the gas-phase dissociative electron attachment e⁻ + MeOCH2CH2OMe → CH3OCH2CH2OCH2⁻ + H, parent molecule: 1,2-dimethoxyethane by ωB97M-V//ωB97X-D3(BJ) (remark: not checked against measurements) => thermochemical threshold E_th(0 K) 3.94 eV
SiCl2I2(a) → SiClI2(a) + Cl(a) on the Si-terminated (111) face of NiSi2 by harmonic transition-state theory on r2SCAN+rVV10//rev-vdW-DF2 (remark: the same calculation in rev-vdW-DF2 missed its lab check on barriers; a lower path, on which other bonds change too, may exist) => log10 k_f(200 °C) in s⁻¹ 2.1, log10 k_f(300 °C) in s⁻¹ 4.1, log10 k_f(400 °C) in s⁻¹ 5.5, log10 of the reverse rate coefficient in s⁻¹ per surface site at 300 °C, for unit coverages of the reacting species -7.4, log10 of the reaction probability per gas-surface collision at 300 °C -8.3
aqueous-phase attack of the HF2⁻ ion that cleaves the Si–N bond of Si(NHSiH3)2(NH2)-NH2 (a cluster representing silicon nitride), 1 M etchant, 3 more waters treated explicitly, associative channel by r2SCAN-D4/SMD//B3LYP-D4 (remark: this method missed its lab check) => reactant-complex free energy at 25 °C, referenced to the free reactants 12.0 kJ mol⁻¹, G(TS1) − G(separated reactants) for Si–F formation at 25 °C 26.8 kJ mol⁻¹, Gibbs free energy of the first intermediate (adduct) relative to the separated reactants at 25 °C -30.6 kJ mol⁻¹, free energy of intermediate 2 (an adduct) with respect to the isolated reactants at 25 °C -30.8 kJ mol⁻¹, Gibbs free energy of TS2 (Si–N bond cleavage) relative to the separated reactants at 25 °C -13.2 kJ mol⁻¹, relative Gibbs energy of the post-reaction complex (25 °C, separated reactants as zero) -59.9 kJ mol⁻¹
TiN(100) (clean surface), inhibitor layer of butyltrihydroxysilane (bound by Si(nBu)(OH)3 → SiC4H11O3* + ½ H2), 1.78 nm² supercell by r2SCAN+rVV10 (remark: this method missed its lab check on layers' densities and losses; its electronic state is in doubt) => reaction energy per additional molecule on increasing the coverage from 3.9 to 4.5 nm⁻² -3.38 eV, reaction energy per additional molecule on increasing the coverage from 4.5 to 5 nm⁻² -3.20 eV, reaction energy per additional molecule on increasing the coverage from 5 to 5.6 nm⁻² -3.30 eV
tetragonal (P42/nmc) ZrO2 with Ce on 6.25% of the cation sites, clamped to the polar phase's (111) plane at +1% biaxial strain, in its own lowest orientation, one quasi-random Zr30Ce2O64 cell by r2SCAN+rVV10 => average volume per cation 34.37 Å^3, (σ_xx + σ_yy)/2 with z along the plane normal, tensile positive 2.6 GPa
wurtzite ZnO with Be on 25% of the cation sites, stress-free, one quasi-random Zn36Be12O48 cell, lowest unconstrained path found for polarization reversal in 48 formula units by r2SCAN+rVV10 => saddle-point volume per cation site 21.05 Å^3, c/a ratio at the saddle point 1.641, calculated band gap (at the transition state) 1.93 eV
amorphous form of Ga2O3, Ga atom (bonded to 5 O at 1.85 to 2.15 Å), quenched structure 1, no defects by LAK on r2SCAN geometries (remark: such values missed their lab check; a learned potential made the glass) => ⁷¹Ga quadrupole coupling C_Q (eQV_zz/h) 17.5 MHz
amorphous Si3N4 with 4.3 NH2 and 4.3 NH per nm², reaction N-H* + SiHCl3 → N-SiHCl2* + HCl, 1.16 nm² cell, gas at 10 Pa by transition-state theory on optB88-vdW//r2SCAN+rVV10 (remark: r2SCAN+rVV10 missed its lab check on sticking probabilities; includes a surface proton's move; its edge-sharing tetrahedra may be unusually reactive; one patch of a glass that a learned potential made; the slab has a lower form) => Arrhenius activation energy of the reaction from the adsorbed state at 250 °C 0.47 eV, log10 of the forward rate constant from the adsorbed state (s⁻¹) at 250 °C 8.3